Calculated properties

* hydroxylated (101) face of α-cristobalite SiO2 with 4.9 OH nm⁻² present as single silanols, band of the symmetric C-H stretch of CH3 bonded to N (2 modes per cell) at the reacting site after the step O-Hf(C5H5)(NMe2)2* → O-HfH(C5H5)(NMe2)* + MeN=CH2 (earlier: HfCp(NMe2)3 binds at O-H and loses NMe2 as HNMe2), 1.6 nm² per periodic cell: r²SCAN+rVV10 (remark: not checked against measurements; the product may have lower forms) integrated IR absorption intensity per cell, polarised along the surface normal 38 km/mol